{"formula": "CHCCC(ads) → CHC(ads) + C2(ads) on Ru(0001)", "xc": "RPBE//rev-vdW-DF2", "activation barrier from the adsorbed reactant [eV]": 1.29}
{"formula": "the reaction SiI2CH3* → CH3* + SiI2* on Mo(110)", "xc": "rev-vdW-DF2", "remark": "this method missed its lab check; a reactant or product has no intact minimum; further bonds break past the saddle", "activation barrier from the adsorbed reactant [eV]": 0.94}
{"formula": "the reaction RuO4* → RuO3* + O* on Ru/Si-terminated CsCl-type RuSi(110)", "xc": "optB88-vdW//rev-vdW-DF2", "remark": "the same calculation in rev-vdW-DF2 missed its lab check; the surface itself rearranges; a reactant or product has no intact minimum", "activation barrier from the adsorbed reactant [eV]": 1.06, "energy of the transition state relative to the gas-phase reactant [eV]": -4.19}
{"formula": "the reaction SiHOCH(CH3)2* → CH3CH(CH3)O* + SiH* on Si-terminated C49-TiSi2(021) (axes a < c < b)", "xc": "optB88-vdW//rev-vdW-DF2", "remark": "the same calculation in rev-vdW-DF2 missed its lab check; the surface itself rearranges", "activation barrier from the adsorbed reactant [eV]": 0.25}
{"formula": "CH2C(CH)NH2* dissociation to CH2C(C)NH2* and H* on the Mo/N termination of β-Mo2N(001)", "xc": "r²SCAN+rVV10//rev-vdW-DF2", "remark": "the same calculation in rev-vdW-DF2 missed its lab check; the program warned about an electronic state", "activation barrier from the adsorbed reactant [eV]": 0.33}
{"formula": "the reaction CH3N(CH)CH2CN(CH2)CH3* → CH3N(CH)CH2CN(CH)CH3* + H* on Co(0001)", "xc": "rev-vdW-DF2", "remark": "this method missed its lab check; the program warned about an electronic state", "activation barrier from the adsorbed reactant [eV]": 0.43}
{"formula": "the reaction SiCl2OH* → SiCl2* + OH* on Si-terminated Mo3Si(110)", "xc": "rev-vdW-DF2", "remark": "this method missed its lab check", "activation barrier from the adsorbed reactant [eV]": 0.61}
{"formula": "CH3OH(ads) → CH3O(ads) + H(ads) on Al-terminated RuAl(100)", "xc": "optB88-vdW//rev-vdW-DF2", "remark": "the same calculation in rev-vdW-DF2 missed its lab check", "activation barrier from the adsorbed reactant [eV]": 0.34, "energy of the transition state relative to the gas-phase reactant [eV]": -0.45}
{"formula": "CCHCHC(CH)CHC* → CCHCHC(C)CHC* + H* on Rh(111)", "xc": "optB88-vdW//rev-vdW-DF2", "remark": "the same calculation in rev-vdW-DF2 missed its lab check", "activation barrier from the adsorbed reactant [eV]": 0.42}
{"formula": "reaction Al(Me-amd)(CH3)2* → Al(Me-amd)(CH3)* + CH3* on Cu(111)", "case": "Me-amd: N,N'-dimethylacetamidinate", "xc": "optB88-vdW//rev-vdW-DF2", "remark": "the same calculation in rev-vdW-DF2 missed its lab check", "activation barrier from the adsorbed reactant [eV]": 0.40, "energy of the transition state relative to the gas-phase reactant [eV]": -0.67}
{"formula": "SiCl2N(C(CH3)(NCH(CH3)2))(CH(CH3)2)* → SiClN(C(CH3)(NCH(CH3)2))(CH(CH3)2)* + Cl* on the Co/Si-terminated CoSi(100) surface", "xc": "optB88-vdW//rev-vdW-DF2", "remark": "the same calculation in rev-vdW-DF2 missed its lab check", "activation barrier from the adsorbed reactant [eV]": 0.47}
{"formula": "SiHF(ads) → SiF(ads) + H(ads) on Si-terminated CoSi2(111)", "xc": "r²SCAN+rVV10//rev-vdW-DF2", "remark": "the same calculation in rev-vdW-DF2 missed its lab check", "activation barrier from the adsorbed reactant [eV]": 1.02}
{"formula": "SiHCH3* → SiCH3* + H* on W(110)", "xc": "r²SCAN+rVV10//rev-vdW-DF2", "remark": "the same calculation in rev-vdW-DF2 missed its lab check", "activation barrier from the adsorbed reactant [eV]": 0.03}
{"formula": "the reaction CH3CHCHC* → CH3CCHC* + H* on Ni(111)", "xc": "RPBE//rev-vdW-DF2", "activation barrier from the adsorbed reactant [eV]": 0.72}
{"formula": "the reaction cyclo[CCHCHCHCHCH]* → cyclo[CCCHCHCHCH]* + H* on Mo/Si-terminated tetragonal MoSi2(110)", "xc": "r²SCAN+rVV10//rev-vdW-DF2", "remark": "the same calculation in rev-vdW-DF2 missed its lab check", "activation barrier from the adsorbed reactant [eV]": 0.36}
{"formula": "loss of one N(CH3)2 ligand from Al(N(CH3)2)2(Me-amd)* to give Al(N(CH3)2)(Me-amd)* + N(CH3)2* on IrAl(110) (Al/Ir-terminated)", "case": "Me-amd: N,N'-dimethylacetamidinate", "xc": "RPBE//rev-vdW-DF2", "activation barrier from the adsorbed reactant [eV]": 0.80, "energy of the transition state relative to the gas-phase reactant [eV]": 0.37}
{"formula": "reaction Ti(N(CH3)2)(Cp)* → Ti(N(CH3)2)* + (Cp)* on N/Ti-terminated TiN(100)", "xc": "RPBE//rev-vdW-DF2", "activation barrier from the adsorbed reactant [eV]": 2.75}
{"formula": "surface decomposition of OSiO* to SiO* + O* on the Si termination of tetragonal-phase WSi2(112)", "xc": "r²SCAN+rVV10//rev-vdW-DF2", "remark": "the same calculation in rev-vdW-DF2 missed its lab check; the surface itself rearranges", "activation barrier from the adsorbed reactant [eV]": 0.98}
{"formula": "Ta(NH)Cl4* → TaNCl4* + H* on the N-terminated ε-TaN(10-11) surface", "xc": "optB88-vdW//rev-vdW-DF2", "remark": "the same calculation in rev-vdW-DF2 missed its lab check; a bond is so stretched that an adsorbate may be little more than its pieces; the barrier may be far too high, as the path may not begin at the reactant's lowest pose", "activation barrier from the adsorbed reactant [eV]": 2.02}
{"formula": "CH3C(C)C* dissociation into CH3CC* and C* on Ir(111)", "xc": "RPBE//rev-vdW-DF2", "activation barrier from the adsorbed reactant [eV]": 1.12}
{"formula": "the reaction Al(CH3CH(CH2)CH3)Cl* → AlCl* + CH3CH(CH2)CH3* on Al/Rh-terminated RhAl(110)", "xc": "RPBE//rev-vdW-DF2", "activation barrier from the adsorbed reactant [eV]": 0.73}
{"formula": "reaction AlH(N(CH3)2)2* → Al(N(CH3)2)2* + H* on Al/Co-terminated CoAl(110)", "xc": "rev-vdW-DF2", "remark": "this method missed its lab check", "activation barrier from the adsorbed reactant [eV]": 0.09, "energy of the transition state relative to the gas-phase reactant [eV]": -3.21}